DFT results

O_i in 4H-SiC (P63mc) (4H, charge q = 0, isotropic average) was studied in r²SCAN + T-matrix and Boltzmann transport (remark: this method missed its lab check; rough, as an atom is too loosely held to be harmonic; its structure depends on the supercell's size), where its lattice thermal conductivity at 300 K for a defect concentration of 1 × 10¹⁷ cm⁻³ equals 428 W/(m·K), its κ_L at 300 K with 1 × 10¹⁸ defects/cm³ equals 423 W/(m·K), its lattice thermal conductivity at 300 K for a defect concentration of 1 × 10¹⁹ cm⁻³ equals 390 W/(m·K), its κ_latt(300 K) at a defect concentration of 1×10²⁰ cm⁻³ equals 270 W/(m·K) and its lattice part of the thermal conductivity at 300 K with 1 × 10²¹ defects per cm³ equals 118 W/(m·K).